DFT results

rVV10 run on Cu3Au-type PtCu₃, uniaxial strain ε = +3% along [110] finished: density of states within about 0.2 eV of the Fermi level = 0.449 states/eV per atom, energy relative to the unstrained cell = 4.560 meV/atom, uniaxial stress, positive in tension = 3.472 GPa
PBEsol+SOC run on Cr2 Si2 Y1 (space group I4/mmm, tetragonal), (001) biaxial strain, ε = -2% finished: density of states within about 0.2 eV of the Fermi level = 0.465 states/eV per atom, largest spin moment on one atom = 1.679 μB, largest orbital moment on one atom, in size = 0.008 μB
r2SCAN-L run on RuPt (space group P4/mmm), +3.38% shear strain between [001] and [100] finished: density of states within about 0.2 eV of the Fermi level = 1.475 states/eV per atom, mean Fermi velocity = 4.422 10⁵ m/s, energy relative to the unstrained cell = 10.19 meV/atom, shear stress = 6.426 GPa
HISS run on C1 V2 (space group P3̄m1, trigonal), uniaxial strain ε = -2.4% along [0001] finished: density of states within about 0.2 eV of the Fermi level = 0.253 states/eV per atom, mean Fermi velocity = 3.461 10⁵ m/s, energy relative to the unstrained cell = 10.15 meV/atom, uniaxial stress, positive in tension = -13.22 GPa
PBEsol run on Hg3 Ru2 Y1 (space group P6/mmm, hexagonal), constrained to the YRu₂Zn₃ lattice finished: density of states within about 0.2 eV of the Fermi level = 1.139 states/eV per atom, shear modulus (Hill average) = 91.67 GPa, Young's modulus (Hill average) = 252.8 GPa, elastic constant C11 = 426.5 GPa, elastic constant C12 = 300.3 GPa, elastic constant C13 = 282.9 GPa
r2SCAN+SOC run on Ga1 Ir1 Rh1 Ti1 (space group I4̄m2, tetragonal) finished: density of states within about 0.2 eV of the Fermi level = 0.260 states/eV per atom, mean Fermi velocity = 6.757 10⁵ m/s
rev-vdW-DF2 run on Eu1 Ge2 P2 (space group R3̄m, rhombohedral) finished: density of states within about 0.2 eV of the Fermi level = 0.905 states/eV per atom, spin polarisation near the Fermi level = 93.75 %, largest spin moment on one atom = 6.566 μB
r2SCAN run on Co2 Fe1 Ni2 Pt1 (space group P4mm, tetragonal) finished: density of states within about 0.2 eV of the Fermi level = 0.836 states/eV per atom, spin polarisation near the Fermi level = -66.38 %, largest spin moment on one atom = 3.031 μB
PBEsol run on Co1 In2 Ni1 Sb2 (space group R3m, rhombohedral) finished: density of states within about 0.2 eV of the Fermi level = 0.360 states/eV per atom
r2SCAN run on Fe6Co (space group R-3m), at 4.5 GPa finished: density of states within about 0.2 eV of the Fermi level = 0.552 states/eV per atom, spin polarisation near the Fermi level = -54.32 %, largest spin moment on one atom = 2.849 μB, orbital moment of the most magnetic element = 0.042 μB
AM05 run on Al2 C3 Hf5 (space group R3̄m, rhombohedral) finished: density of states within about 0.2 eV of the Fermi level = 0.243 states/eV per atom
r2SCAN run on AuSn5Sb4 (space group I4/mmm) finished: density of states within about 0.2 eV of the Fermi level = 0.502 states/eV per atom
LDA run on Au (space group I4/mmm, tetragonal) finished: density of states within about 0.2 eV of the Fermi level = 0.282 states/eV per atom, mean Fermi velocity = 13.78 10⁵ m/s
PBEsol run on Co3 Ni4 (space group I4/mmm, tetragonal), uniaxial strain ε = +1.6% along [001] finished: density of states within about 0.2 eV of the Fermi level = 1.092 states/eV per atom, spin polarisation near the Fermi level = -71.57 %, largest spin moment on one atom = 1.666 μB, energy relative to the unstrained cell = 1.559 meV/atom, uniaxial stress, positive in tension = 3.365 GPa
LDA run on Cu1 Ga2 Sc1 (space group Cmcm, orthorhombic) finished: density of states within about 0.2 eV of the Fermi level = 0.443 states/eV per atom
WC run on Mo2Ir3Zn (space group P4/mmm) finished: density of states within about 0.2 eV of the Fermi level = 0.546 states/eV per atom